First-principles data

LDA gives Ti$_{4}$C$_{3}$As (space group P6$_{3}$/mmc, hexagonal) a density of states within about 0.4 eV of the Fermi level of 0.364 states/eV per atom. HSE06 predicts that the (110) facet of SrY$_{4}$In$_{5}$ (space group P4/mmm, tetragonal) (8.0 Å thick layer) has a calculated band gap of 0.00 eV. optB88-vdW gives YHBrI (space group P6$_{3}$mc, hexagonal) a mean electron mass of 0.89 m_e. HSE03 predicts that La$_{3}$IrIn$_{3}$Sn$_{2}$ (space group P$\bar{6}$2m, hexagonal) has a bulk modulus of 70 GPa. HSE06+BSE gives the (001) facet of LiCaAs (space group Pnma, orthorhombic) (3.9 Å thick layer) a binding energy of the lowest direct exciton of 0.893 eV and an energy of the lowest bright exciton of 0.548 eV. r²SCAN+D3(BJ) gives ScPdP (space group P31m) a density of states within about 0.4 eV of the Fermi level of 0.208 states/eV per atom. r²SCAN predicts that the (101) facet of Sc$_{2}$HfIn$_{3}$ (space group P4/mmm, tetragonal) (6.1 Å thick layer) has a density of states within about 0.2 eV of the Fermi level of 0.846 states/eV per atom. HSE03 gives the (10-10) surface of ScRhAs (space group P-62m) (22.7 Å film) a density of states within about 0.2 eV of the Fermi level of 0.549 states/eV per atom. MACE-MPA-0 (machine-learned potential) predicts that the (110) facet of Mg$_{3}$TaPd$_{4}$ (space group P4/mmm, tetragonal) (8.3 Å thick layer) has a surface energy of 1.34 J/m2. r²SCAN gives MgHfPt2Sb2 (space group I-42d) a lattice constant a of 6.331 Å, a lattice constant c of 12.71 Å, a density of 10.91 g/cm³, a mean distance to the nearest neighbour of 2.725 Å and a shortest distance between two atoms of 2.695 Å. r²SCAN gives silver replacing platinum (AgPt) (next to 11 Pt and 1 Rh) in RhPt$_{8}$ (space group I4/mmm, tetragonal) (1 in every 24 substituted) (remark: doubtful: the average over energy may be far from the value at the Fermi level itself, and can even change the other way) a density of states within about 0.4 eV of the Fermi level of 1.472 states/eV per atom. r²SCAN predicts that a neutral H vacancy in CsRbHCl (space group R3m) (28-atom cell) has a net spin moment of the cell of 1.001 μB and a largest spin moment on one atom of 0.019 μB. DD-RSH-CAM predicts that chlorine replacing tellurium (ClTe) in LiLuSTe (space group P3m1, trigonal) (1 in every 9 substituted) (remark: doubtful) has a net spin moment of the cell of 1 μB. MACE-MPA-0 (machine-learned potential) predicts that a 2D form of SnAsSe$_{3}$ (space group P6$_{3}$mc, hexagonal) (1-layer-thick film) (remark: doubtful: it includes the strain energy of another functional's geometry) has an energy of formation of -0.23 eV/atom. BEEF-vdW predicts that a neutral Sn vacancy in Ag2SnGeTe4 (space group Fmm2) (32-atom cell) has a density of states within about 0.4 eV of the Fermi level of 0.413 states/eV per atom. r²SCAN+D4 predicts that Ca$_{4}$BiTe$_{2}$Br (space group Cccm, orthorhombic) (remark: doubtful: it includes the strain energy of another functional's geometry) has an energy of formation of -1.73 eV/atom.